hydroxylated monoclinic HfO2(-111) surface (2.3 terminal OH/nm², 2.3 bridging OH/nm²), O atom (in C7H12HfNO; bonded to H and Hf, and to Hf of the surface) of the adsorbed product of the step O-Hf(C5H5)(NMe2)2* + H2O → O-Hf(C5H5)(NMe2)(OH)* + HNMe2 (earlier: HfCp(NMe2)3 binds at O-H and loses NMe2 as HNMe2), θ = 0.76 nm⁻² by r2SCAN ΔSCF on r2SCAN+rVV10 geometries (remark: not checked against measurements; the product may have lower forms) => O 1s binding energy shift relative to O bonded to 2 H in gas-phase H2O -2.59 eV, initial-state component of the O 1s binding energy shift with respect to O coordinated by 2 H atoms in gaseous H2O 0.70 eV, final-state term of ΔBE(O 1s) vs. gas-phase H2O (reference O bonded to 2 H) -3.29 eV
SiO2 on Si3N4, O atom (bonded to 2 Si at 1.61 to 1.67 Å with an angle of 125°; 2.3 Å from the defect's centre; 0.8 Å into the amorphous Si3N4 from the interface) at a Si dangling bond (backed by two N and one O) with added Cl (charge 0; 0.1 Å into the amorphous SiO2 from the interface) in a stack by HSE06 ΔSCF (remark: atoms' shifts narrowly missed their lab check; one small model of the interface; includes this model's interface dipole) => ΔEB(O 1s) referenced to the average line position inside the a-SiO2 layer without the defect -0.30 eV
amorphous In-Ga-Zn-O (In:Ga:Zn = 2:2:1), O atom (neighbours Ga at 1.93 Å (which has 6 O), In at 2.14 Å (6 O), In at 2.17 Å (5 O), In at 2.27 Å (6 O); 2.45 Å from the defect) at interstitial H (charge -1; as H on metal; nearest metals Zn at 1.9 Å, In at 1.9 Å, In at 2.1 Å, In at 3.2 Å and In at 3.3 Å) by HSE06 ΔSCF on r2SCAN geometries (remark: not checked against measurements; a learned potential made the glass; usually not the lowest form at this charge; without the cell's charged background, about 0.2 eV higher per unit of positive charge) => O 1s XPS binding energy shift vs. the mean over O atoms in the defect-free film -0.50 eV
amorphous In-Ga-Zn-O (In:Ga:Zn = 2:1:1), O atom (neighbours In at 2.05 Å (which has 5 O), In at 2.12 Å (5 O), In at 2.13 Å (6 O)), quenched structure 6, no defects by r2SCAN ΔSCF (remark: not checked against measurements; a learned potential made the glass) => O 1s XPS binding energy shift vs. the mean over O atoms in the defect-free film -0.28 eV
p(2×1)-O/Mo(110) (0.5 ML, threefold hollow), O atom (bonded to H and C; donating an H bond to O) of intact adsorbed acetic acid, θ = 0.89 nm⁻² by PBEsol ΔSCF on r2SCAN+rVV10 geometries (remark: not checked against measurements) => oxygen 1s binding energy plus the work function of the adsorbate-free surface, relative to the 1s binding energy of oxygen bonded to hydrogen and carbon in AcOH vapor -1.60 eV
amorphous In-Ga-Zn-O (In:Ga:Zn = 4:2:3), O atom (neighbours Zn at 1.99 Å (which has 4 O), In at 2.20 Å (5 O), In at 2.21 Å (6 O), In at 2.28 Å (6 O)), quenched structure 4, no defects by HSE06 ΔSCF on r2SCAN geometries (remark: not checked against measurements; a learned potential made the glass) => O 1s XPS binding energy shift vs. the mean over O atoms in the defect-free film -0.46 eV
amorphous Al2O3 on amorphous InGaZnO4, O atom (bonded to 1 Zn at 1.93 Å and 3 In at 2.15 to 2.21 Å; 2.5 Å from the defect's centre; 3.1 Å into the amorphous InGaZnO4 from the interface) at an O vacancy with added NH (charge 0; 1.2 Å into the amorphous InGaZnO4 from the interface) in a stack by HSE06 ΔSCF (remark: atoms' shifts narrowly missed their lab check; one small model of the interface) => ΔEB(O 1s) referenced to the average line position inside the a-InGaZnO4 layer without the defect -0.35 eV
clean p(2×2)-reconstructed Si0.5Ge0.5(100) surface with asymmetric dimers, O atom (bonded to H and C, and to Si of the surface) of intact adsorbed MeOH, θ = 0.82 nm⁻² by PBEsol ΔSCF on r2SCAN+rVV10 geometries (remark: not checked against measurements; one random arrangement of the alloy; less sure, as electrons probably drifted into a level that the hole pulls down) => ΔBE(O 1s) vs. O bonded to H and C in MeOH(g) 0.39 eV
amorphous InGaZnO4 (cooled at 3 K/ps), O atom (neighbours Zn at 2.06 Å (which has 4 O), In at 2.11 Å (6 O), In at 2.23 Å (6 O), In at 2.29 Å (6 O)), defect-free, quenched sample 8 by HSE06 ΔSCF on r2SCAN geometries (remark: not checked against measurements; a learned potential made the glass) => O 1s XPS binding energy shift vs. the mean over O atoms in the defect-free film -0.43 eV
SiO2 on Si(001) (model 3), O atom (bonded to 2 Si at 1.62 to 1.64 Å with an angle of 131°; 3.9 Å from the defect's centre; 1.7 Å into the Si from the interface) at a regular Si-Si bond with added H (charge 0; spin moment 1 μB; 0.5 Å into the Si from the interface) in a stack by HSE06 ΔSCF (remark: atoms' shifts narrowly missed their lab check; one small model of the interface; the mean of any spin-split line; the passivant doesn't stay bonded at the defect; the named bond stays whole, and another breaks; includes this model's interface dipole) => ΔEB(O 1s) referenced to the average line position inside the a-SiO2 layer without the defect -1.57 eV
pristine tungsten (110) substrate, O atom (bonded to 3 W of the surface) of adsorbed atomic O, θ = 0.88 nm⁻² by r2SCAN ΔSCF on r2SCAN+rVV10 geometries (remark: not checked against measurements) => O 1s CLS relative to O coordinated to 2 H in an isolated H2O molecule, with the pre-adsorption surface work function added -4.44 eV, initial-state O 1s binding energy shift (vs. O bound to 2 H in gaseous H2O, work function of the adsorbate-free surface added) 1.52 eV, screening contribution to the O 1s binding energy shift with respect to O bound to 2 H in gaseous H2O, with the work function of the adsorbate-free surface added -5.96 eV
amorphous In-Ga-Zn-O (In:Ga:Zn = 1:4:1), O atom (neighbours Zn at 1.84 Å (which has 4 O), Ga at 1.92 Å (5 O), Ga at 1.93 Å (5 O); 2.4 Å from the defect) at interstitial H (charge -1; as H on metal; nearest metals Ga at 1.6 Å, Ga at 2.5 Å, In at 2.7 Å, Ga at 2.9 Å and Ga at 3.4 Å) by HSE06 ΔSCF on r2SCAN geometries (remark: not checked against measurements; a learned potential made the glass; usually not the lowest form at this charge; without the cell's charged background, about 0.2 eV higher per unit of positive charge) => O 1s XPS binding energy shift vs. the mean over O atoms in the defect-free film -0.77 eV